DFT results

DFT (r2SCAN) predicts that the Ir4 Ru1 (10-11) surface in R-3m (9.3 Å thick) has a density of states within about 0.2 eV of the Fermi level of 1.102 states/eV per atom.
hybrid DFT (HSE06) predicts that the Ga10 Pd1 Sr2 (101) surface in I4/mmm (4.3 Å thick) has a density of states within about 0.2 eV of the Fermi level of 0.345 states/eV per atom.
hybrid DFT (HSE06) predicts that the Cu1 Ga1 Zr1 (11-20) surface in P-6m2 (10.4 Å thick) has a density of states within about 0.2 eV of the Fermi level of 0.399 states/eV per atom.
DFT (LDA) predicts that Ir1 Pt1 Ti1 in P63/mmc has a density of states within about 0.2 eV of the Fermi level of 0.640 states/eV per atom.
DFT (r2SCAN) gives the Co1 Ni2 Se4 (010) surface in C2/m (7.2 Å thick) a density of states within about 0.2 eV of the Fermi level of 0.510 states/eV per atom.
DFT-PBEsol predicts that the Cu2 In1 Pd8 (100) surface in C2/m (13.2 Å thick) (remark: doubtful) has a density of states within about 0.2 eV of the Fermi level of 0.948 states/eV per atom.
hybrid DFT (HSE06) gives the (100) surface of BaCuGa3 in I4mm (8.8 Å film) (remark: doubtful) a density of states within about 0.2 eV of the Fermi level of 0.493 states/eV per atom.
DFT (LDA) predicts that the Ge1 Ir1 La1 (001) surface in P213 (12.9 Å thick) has a density of states within about 0.2 eV of the Fermi level of 0.559 states/eV per atom.
DFT-PBEsol gives the Cu4 Y3 Zn2 (110) surface in C2/m (11.6 Å thick) a density of states within about 0.2 eV of the Fermi level of 0.725 states/eV per atom.
DFT (r2SCAN) gives Ca1 Mn1 Sb2 in P4/nmm (remark: not the ground state) a density of states within about 0.2 eV of the Fermi level of 0.474 states/eV per atom, a spin polarisation near the Fermi level of 2.59 % and a largest spin moment on one atom of 3.734 μB.
DFT (r2SCAN) gives VPd2Au2 in I4/mmm a density of states within about 0.2 eV of the Fermi level of 0.830 states/eV per atom.
DFT (r2SCAN) gives a (10-11) film of AuAg4 (about 10 Å thick ({733} on the underlying cubic axes), with In for the outermost Ag) a density of states within about 0.2 eV of the Fermi level of 0.316 states/eV per atom.